DFT (LDA) run on rhombohedral WPt5 [R32, #155], (10-10) face, 5.5-Å-thick slab (remark: doubtful: it includes the strain energy of another functional's geometry) finished: E_surf = 2.92 J/m²